crystal & space group & functional & result \\
\hline
Rb2HgSnSe4 & I-42m & r2SCAN+rVV10 & electron density-of-states effective mass 0.83 m₀; conduction band effective density of states N$_{c}$ at room temperature 1.9e+19 per cm³; spacing of the two lowest CBs 0.98 eV; hole mass 1.4 m₀; m$_{h}$* (DOS) 2.7 m₀; 300 K effective density of valence-band states N$_{V}$ 1.1e+20 per cm³ \\
In$_{3}$MgBa$_{2}$ & #69 & r2SCAN meta-GGA & λ$_{dip}$ (reflectance) 510 nm; R$_{min}$ at the reflectivity dip 45 % \\
HgLi$_{4}$Cl$_{6}$ & #8 & r2SCAN+rVV10 & energy above the hull (EAH) 40 meV/atom; crystal binding energy relative to isolated atoms 3.11 eV atom⁻¹; ρ 3.45 g/cm³; SOC-corrected formation energy -1.733 eV atom⁻¹ \\
Pb$_{2}$V$_{2}$O$_{7}$ (lead pyrovanadate) & #14 & r2SCAN + SOC & valence-band spin splitting 0.00 meV; linear-in-k valence-band spin-splitting parameter 0.00 eV Å; conduction-band spin splitting 0.00 meV; CB spin-splitting coefficient α 0.00 eV Å \\